When S substituting for Se in Cd2SeTe (P3m1) (1 in 9) is calculated with HSE06@PBE, the calculated largest spacing between adjacent energy levels near the Fermi level is 0.998 eV and the calculated E_gap (HOMO-LUMO) is 0.998 eV.

We ran GGA-PBEsol on TiZr₂HfO₈ (Cmm2, orthorhombic) and found that its calculated largest spacing between adjacent energy levels near the Fermi level is 2.589 eV and its calculated E_gap (HOMO-LUMO) is 2.589 eV.

We ran PBE+D3(BJ) on W2Mo2S3Se5 (P3m1) and found that its calculated largest spacing between adjacent energy levels near the Fermi level is 0.583 eV and its calculated E_gap (HOMO-LUMO) is 0.583 eV.

As measured, undoped Ta2O5 (phase not stated) has a band gap of 3.85 eV (crystalline). When N substituting for O (site 3 of 3) in Ta2O5 (Cmmm) (under +0.8% of biaxial strain in the (001) plane, 5% N) is calculated with GGA-PBE, the calculated largest spacing between adjacent energy levels near the Fermi level is 1.085 eV and the calculated E_gap (HOMO-LUMO) is 1.050 eV.